We ran r²SCAN on Al on Ga's site next to Ti on Ga's site in β-Ga2O3 (C2/m) (charge +1, on the Ga site with 6 O at 1.94 to 2.07 Å) and found that its Bader partial charge q on one gallium atom lying 4.5 Å from the defect center is 2.00 e and its Bader partial charge q on one gallium atom lying 4.6 Å from the defect center is 2.00 e.

We ran HSE on an As dangling bond (backed by two Ga) with O in place of the As near the interface of Al2O3 on As-terminated GaAs(001) (0.7 Å into the GaAs from interface 1, the upper As-terminated (001) face of GaAs against Al2O3) (remark: one site in one model; shallow levels aren't counted) and found that its charge state stable throughout the band gap of GaAs is 0.00 e.

We ran harmonic transition-state theory on r2SCAN+rVV10//rev-vdW-DF2 on the reaction MoHCp2* → MoH(Cp)* + (Cp)* on Mo/N-terminated β-Mo2N(001) (remark: the same calculation in rev-vdW-DF2 missed its lab check on barriers; an adsorbate's ring lies on the surface, and has nearly left its metal; no saddle, as the path falls straight to the products) and found that its log10 of the forward rate coefficient in s⁻¹ at 200 °C is 12.6, its log10 of the forward rate coefficient in s⁻¹ at 300 °C is 12.6 and its log10 of the forward rate coefficient in s⁻¹ at 400 °C is 12.7.

When an O atom (neighbours Ga at 1.93 Å (which has 3 O), Ga at 1.97 Å (4 O), Zn at 2.10 Å (5 O), In at 2.27 Å (5 O); 2.87 Å from the defect) at an O vacancy (charge 0; the missing O was bonded to 2 Ga and 1 Zn; nearest metals Ga at 1.5 Å, Ga at 1.5 Å, Zn at 2.0 Å, Ga at 2.9 Å and Zn at 3.5 Å) in amorphous In-Ga-Zn oxide (In:Ga:Zn = 1:3:2) is calculated with r2SCAN with a full core hole (remark: such values missed their lab check; a learned potential made the glass), the change in oxygen K-edge X-ray absorption onset energy from that of the same atom without the defect is -0.45 eV and the O K-edge absorption centroid shift relative to the same atom without the defect is -0.02 eV.

We ran RPBE//rev-vdW-DF2 on the dissociation (CH3)2NNH2* → CH3N(CH2)NH2* + H* on the Mo(110) surface precovered with 1.1 toluene molecules per nm² (cell cross-section 1.75 nm^2) (remark: the clean surface's cell may differ in width) and found that its transition-state energy relative to that on the clean surface, both referenced to the gas phase is 0.25 eV.

We ran G0W0@ωB97X-D3(BJ)//ωB97X-D3(BJ) on gaseous Ru(acac) (name: (acetylacetonato)ruthenium) (remark: not checked against measurements; a ground state's spin is unsure) and found that its electron binding energy of occupied level 1, numbered downward from the highest with degenerate levels taken together is 6.6 eV, its electron binding energy of occupied level 2, numbered downward from the highest with degenerate levels taken together is 6.8 eV, its electron binding energy of occupied level 3, numbered downward from the highest with degenerate levels taken together is 7.0 eV, its electron binding energy of occupied level 4, numbered downward from the highest with degenerate levels taken together is 7.4 eV, its electron binding energy of occupied level 5, numbered downward from the highest with degenerate levels taken together is 8.8 eV and its electron binding energy of occupied level 6, numbered downward from the highest with degenerate levels taken together is 10.5 eV.

We ran PBEsol on HSE06 geometries on the Al<sub>Zr</sub>–V<sub>O</sub> center in baddeleyite (ZrO<sub>2</sub>) (charge +2, spin 1/2, on the O site with 3 Zr at a mean 2.09 Å, about C1 symmetry, nucleus: Zr with 7 O at 2.04 to 2.28 Å, 4.73 Å from the atom with the most spin) (remark: the isotropic part is numerically unsure by about 3 MHz; the isotropic part lacks core polarization) and found that its isotropic hyperfine parameter a for zirconium-91 is -3.68 MHz.

We ran HISS on the Re<sub>Al</sub> defect in alpha-Al<sub>2</sub>O<sub>3</sub> (N↑ − N↓ equivalent to 2 μB at q = 0 and 1 μB at q = -1) (remark: such values missed their lab check) and found that its spectral width of the emission at T = 0 K (e⁻ capture, initial q = 0) is 0.70 eV and its photoluminescence linewidth at 0 K for recombination of a valence-band hole with the defect in charge state -1 is 0.73 eV.

We ran HSE06 (relaxed in HSE06) on O at an interstitial site in amorphous In-Ga-Zn oxide (In:Ga:Zn = 2:1:2 at. ratio) (site mean) (remark: a learned potential made the glass; not checked against measurements; it may sooner change its charge at most sites; a lower hop is often missed) and found that its lowest single-hop barrier (charge 0, the O-O bond passes to another pair of O) is 1.44 eV.

We ran HSE06 on r2SCAN geometries on an O atom (bonded to 4 In; 3.64 Å from the defect) at interstitial H (charge -1; as a hydroxyl; nearest metals In at 2.6 Å, In at 2.6 Å, Ga at 2.8 Å, Ga at 2.9 Å and In at 2.9 Å) in amorphous In-Ga mixed oxide with a molar In-to-Ga ratio of 2:1 (remark: such values missed their lab check; a learned potential made the glass; it may ionize in a larger cell; metals trap two of the electrons, and in HSE06 such forms are almost never as stable as charge +1; includes a lasting rearrangement of the glass) and found that its ¹⁷O QCC (C_Q) is -1.69 MHz.

When an extra Bi atom in amorphous Cu50Ta50 (relaxed from the largest voids, mean over sites) is calculated with RPBE on r2SCAN geometries (remark: not checked against measurements; a learned potential made the glass), the E<sub>sol</sub> (ref. bulk Bi) is 1.72 eV.

When W-site Pd in amorphous W<sub>36</sub>Si<sub>14</sub>N<sub>50</sub> (mean of the per-site values) is calculated with PBEsol on r2SCAN geometries (remark: not checked against measurements; a learned potential made the glass; only 1 site gave a value; sites were chosen for an easy hop of the host's atom), the vacancy binding energy, E<sub>b</sub>, with a neighbouring W vacancy (positive if attractive) is 0.56 eV.